Simulation summary

monoclinic VTiCrSe$_{4}$ in Cm; r2SCAN; magnetic moment 0.0 μB per atom
Hf2Pd3Cu3 in R32; r2SCAN; colour CIELAB (L*) 78; colour CIELAB (a*) -1; colour CIELAB (b*) 5; colour CIELAB (C*) 5
monoclinic VIrSe$_{4}$ in Cm; r²SCAN+rVV10; elastic constant (C46) -16.2 GPa
monoclinic Co$_{2}$TiHfSb$_{2}$ in Pm; r2SCAN; nearest neighbours (Co–Sb) 2.50 Å; nearest neighbours (Ti–Co) 2.51 Å; nearest neighbours (Hf–Co) 2.59 Å
V3Al in Pm-3n; r2SCAN; formation energy -0.2 eV per atom
MnGa2O4 in Imma; r²SCAN+U shifted to the HSE06 gap; theoretical onset above band gap 1.22 eV; onset of direct absorption at 10 per μm 4.45 eV; direct absorption at 589 nm 0.48 per μm; efficiency of an ideal solar cell 0.5 μm thick by direct absorption 11.2 %
tetragonal Ir$_{3}$Ti$_{2}$Zr in P4/mmm; r2SCAN; colour CIELAB (L*) 81; colour CIELAB (a*) -2; colour CIELAB (b*) 7; colour CIELAB (C*) 7
Sr7Sn(BO3)6 in R-3; r²SCAN shifted to the HSE06 gap; refractive index at 589 nm (across c) 1.72; refractive index at 589 nm (along c) 1.71
LaMg2Ru in Cmcm; r2SCAN; width of hyperbolic range 0.00 eV; mean interband ε2 from 800 to 2500 nm 34
hexagonal Ta$_{4}$GeB$_{2}$As in P$\bar{6}$m2; r2SCAN; plasma frequency 3.79 eV; rms Fermi velocity 4.40 ×10⁵ m/s; resistivity times mean free path 17.3 ×10⁻¹⁶ Ω m²; lowest plasma frequency 2.93 eV; highest plasma frequency 5.10 eV; resistivity times mean free path along best axis 10.4 ×10⁻¹⁶ Ω m²
monoclinic SnAu$_{6}$AgBa$_{2}$ in C2/m; r2SCAN; interband ε2 (3 eV) 6.2; interband ε2 (5 eV) 4.7
triclinic FeLi$_{2}$TeO$_{6}$ in P1; r²SCAN+U; electron mass (along c) 1.6 m_e; electron mass (at 5° from a) 7.6 m_e
monoclinic Ag$_{2}$BaF$_{6}$ in C2/c; r2SCAN; mean Bader basin volume (Ag) 17.4 Å³; mean Bader basin volume (Ba) 24.8 Å³; mean Bader basin volume (F) 15.5 Å³
tetragonal Sn$_{2}$ZnLi$_{2}$ in I4$_{1}$/amd; r2SCAN; formation energy -0.3 eV per atom
MgZn2-type Re$_{2}$Ho; r2SCAN; colour CIELAB (L*) 82; colour CIELAB (a*) 1; colour CIELAB (b*) 5; colour CIELAB (C*) 5
LiTlPaCl6 in P-31c; r²SCAN+rVV10; mean Bader charge (Li) 0.92 e; mean Bader charge (Tl) 0.80 e; mean Bader charge (Pa) 2.50 e; mean Bader charge (Cl) -0.70 e
tetragonal InIr$_{5}$Y$_{2}$B$_{2}$ in P4/mbm; r2SCAN; electrons per atom (filled shells, Y 4d) 2.1; band centre from the Fermi level (filled shells, Y 4d) -3.40 eV; electrons per atom (filled shells, Ir 5d) 7.9; band centre from the Fermi level (filled shells, Ir 5d) -3.22 eV; electrons per atom (filled shells, In 5s) 1.0; band centre from the Fermi level (filled shells, In 5s) -6.95 eV
orthorhombic Pd$_{2}$SrSi$_{2}$ in Fddd; r2SCAN; field gradient Vzz (Sr) -3.10 ×10²¹ V/m²; field gradient's asymmetry (Sr) 0.70; quadrupole coupling size (Sr) 22.9 MHz; highest NQR line (Sr) 3.66 MHz; field gradient Vzz (Pd) -4.59 ×10²¹ V/m²; field gradient's asymmetry (Pd) 0.89
orthorhombic Ni$_{3}$Zr$_{2}$Si$_{5}$ in Ibam; r2SCAN; absorption of a small sphere in water (400 to 700 nm) 12 μm²/μm³; absorption of a small sphere in water (700 to 1350 nm) 4.8 μm²/μm³
triclinic C$_{12}$H$_{7}$BrCl$_{2}$O$_{3}$S in P$\bar{1}$; r²SCAN+rVV10; quadrupole coupling size (Br) 560 MHz; highest NQR line (Br) 281 MHz
orthorhombic Sc$_{3}$SbP in Pmmn; r2SCAN; shear modulus 40.7 GPa; Young's modulus 105 GPa; Poisson ratio 0.29; density 4.37 g/cm³; hydrostatic bulk modulus 83.6 GPa; universal anisotropy index 1.5
orthorhombic Cd$_{3}$Li$_{13}$ in Amm2; r2SCAN; states at the Fermi level per eV per atom of its element (Cd 4d) 0.005
trigonal CoEuTeO$_{6}$ in P$\bar{3}$1c; r²SCAN+U shifted to the HSE06 gap; refractive index at long wavelengths 2.05; electronic permittivity 4.20; refractive index at 589 nm 2.16; birefringence at long wavelengths 0.080; birefringence at 589 nm 0.135; Abbe number 7.1
monoclinic YK$_{3}$Sb$_{2}$Se$_{6}$ in C2/m; r²SCAN+rVV10; volume 29 Å³ per atom
monoclinic Pt$_{2}$LaCa$_{2}$ in P2$_{1}$/m; r2SCAN; theoretical band gap 0.0 eV
monoclinic NiP$_{4}$ in C2/m; r2SCAN (remark: metallic, and in good metals electrons carry most of the heat); bulk over shear modulus 3.93; longitudinal sound speed 6.15 km/s; transverse sound speed 2.68 km/s; mean sound speed 3.03 km/s; Debye temperature 361 K; minimum lattice thermal conductivity 1.0 W/(m K)
hexagonal PtRh$_{6}$Fe in P$\bar{6}$m2; r2SCAN; states at Fermi level with spin-orbit coupling 1.07 per eV per atom; cohesive energy with spin-orbit coupling 5.21 eV/atom
monoclinic HfBaH$_{6}$ in P2/c; r2SCAN; electrons per atom (filled shells, Ba 5p) 6.0; band centre from the valence band top (filled shells, Ba 5p) -11.32 eV; electrons per atom (filled shells, Hf 5d) 2.8; band centre from the valence band top (filled shells, Hf 5d) -1.49 eV; electrons per atom (filled shells, H 1s) 1.3; band centre from the valence band top (filled shells, H 1s) -1.83 eV
La2Pd3Zn4Sn in P-4m2, 119Sn Mössbauer spectrum; r2SCAN; isomer shift against CaSnO3 or SnO2 (Sn) 1.74 mm/s; quadrupole splitting (Sn) 0.93 mm/s; field gradient Vzz (Sn) -11.3 ×10²¹ V/m²; field gradient's asymmetry (Sn) 0.00
monoclinic Ba$_{4}$Sb$_{2}$O in P2$_{1}$/m; r²SCAN+rVV10; mean Bader charge (Ba) 1.30 e; mean Bader charge (Sb) -1.90 e; mean Bader charge (O) -1.42 e
orthorhombic Al$_{8}$SiO$_{14}$ in Pmc2$_{1}$; HSE06; theoretical band gap 5.1 eV
CaZn2In in Pmma; r2SCAN; states at the Fermi level 0.33 per eV per atom